Calculated properties

Mn3O4 (Cmcm) / DFT-r2SCAN / mass per unit volume 5.51 g/cm3 / cohesive energy 5.00 eV atom⁻¹ / total DOS at the Fermi energy 0.17 per eV per atom; vs experimental value: Mn3O4 (hausmannite, I41/amd): density = 4.7 g/cm³; Mn3O4 (rhombic): cohesive energy = 4.7658 eV per atom (0 K)
Ba2EuBiO6 (C2/m) / DFT-r2SCAN / mass per unit volume 7.46 g/cm3 / energy relative to competing phases -93 meV/atom / cohesive energy 5.03 eV atom⁻¹
CaNi3 (R-3m) / r2SCAN+rVV10 / heat of formation -0.10 eV atom⁻¹
Nb2Ir2GaGe (P-4m2) / DFT-PBE / heat of formation -0.50 eV atom⁻¹
Sr8Ni8O23 (P1) / r2SCAN+U / mass per unit volume 5.29 g/cm3 / energy relative to competing phases 27 meV/atom
BaSr2WO6 (I-4) / DFT-HSE06 / calculated minimum direct energy gap 4.59 eV
TiVF6 (P312) / r2SCAN+U / largest site-resolved magnetic moment 2.13 Bohr magnetons / volume magnetization μ_0M 0.35 T / energy gain of the FM state over the most stable alternative spin configuration 15 meV per magnetic atom
CsYMnTe3 (Cmcm) / r2SCAN+rVV10 / mean atomic volume 36.1 Å^3/atom
GdV2B6 (P6/mmm) / DFT-r2SCAN / mass per unit volume 6.59 g/cm3 / energy relative to competing phases 69 meV/atom / cohesive energy 6.31 eV atom⁻¹ / total DOS at the Fermi energy 0.29 per eV per atom
CsCr2Cl3F3 (P-1) / r2SCAN+U+rVV10 / mean atomic volume 21.3 Å^3/atom
TiCrH4 (C2/m) / DFT-r2SCAN / magnetic moment 0.00 Bohr magnetons per atom
Cs2MgSnPo4 (I-42m) / DFT-HSE06 / calculated bandgap energy 1.38 eV
UCo2Ge2 (C2/m) / DFT-r2SCAN / mass per unit volume 10.60 g/cm3 / energy relative to competing phases 64 meV/atom / cohesive energy 4.88 eV atom⁻¹ / total DOS at the Fermi energy 0.71 per eV per atom
MnS (manganese sulfide) (Pbcm) / DFT-r2SCAN / mass per unit volume 3.05 g/cm3 / energy relative to competing phases 347 meV/atom / cohesive energy 3.87 eV atom⁻¹; vs experimental value: MnS (Fm-3m): density = 4.04 g/cm³ (293 K), cohesive energy = 185 kcal/mol (six-coordinate structure)
TaNb2Os4Ir (Pmmm) / DFT-r2SCAN / magnetic moment 0.00 Bohr magnetons per atom
Li2CoSe2 (Pmma) / DFT-r2SCAN / largest site-resolved magnetic moment 2.23 Bohr magnetons / volume magnetization μ_0M 0.00 T / energy gain of the FM state over the most stable alternative spin configuration -172.3 meV per magnetic atom
Cr2Ir3B4 (Cmmm) / DFT-r2SCAN / magnetic moment 0.00 Bohr magnetons per atom
PtCu2Au2 (I4/mmm) / DFT-r2SCAN / magnetic moment 0.00 Bohr magnetons per atom
Fe8ZnC (C2/m) / DFT-r2SCAN / mean atomic volume 11.3 Å^3/atom
EuBi(BO3)2 (R-3) / DFT-PBEsol / ΔE(f → empty bands) in the Hubbard-I limit 8.6 eV
2H-molybdenum ditelluride / DFT-r2SCAN / mass per unit volume 7.20 g/cm3; vs experimental value: density = 7.7 g/cm³
cotunnite-type lead fluoride / r2SCAN+rVV10 / mass per unit volume 8.72 g/cm3 / energy relative to competing phases -187 meV/atom / cohesive energy 4.22 eV atom⁻¹; vs experimental value: density = 8.24 g/cm³ (α, orthorhombic), cohesive energy = 244.2 kcal/mol (PbCl2 type)
CeMgF6 (R-3) / DFT-r2SCAN / magnetic moment 0.00 Bohr magnetons per atom
Pb4O3Br2 (P42/mcm) / DFT-PBE / heat of formation -1.05 eV atom⁻¹